| Crystal | Symmetry | measured | Functional | Theoretical energy gap [eV] |
|---|---|---|---|---|
| triclinic Hg10GeTcSe4S8 | P1, triclinic | - | r2SCAN+rVV10 | 0.20 |
| GdNi3 | P63/mmc | - | r²SCAN | 0.00 |
| hexagonal MoPo2 | P63/mmc, hexagonal | - | HSE | 1.00 |
| triclinic Ti8Ga8O27S | P1, triclinic | - | HSE | 4.13 |
| rhombohedral Bi2Ge3Te6 | R-3m, rhombohedral | band gap = 0.24 eV (0 K) | r2SCAN+D4 | 0.71 |
| Sr2CeZrO6 | R3 | - | HSE | 4.27 |
| tetragonal CuYF4 | I41/a, tetragonal | - | HSE | 3.26 |
| monoclinic GdLa23O31Cl8F | Cm, monoclinic | - | HSE | 1.15 |
| orthorhombic K2P3 | Fmmm, orthorhombic | - | HSE | 1.27 |
| orthorhombic AlLaBaO4 | P212121, orthorhombic | - | r²SCAN | 5.04 |
| tetragonal Ag5W3V10Ti2 | P4/nmm, tetragonal | - | r²SCAN | 0.00 |
| Mg4CdTe5 | I-4 | - | an optimally tuned hybrid with spin-orbit coupling | 3.68 |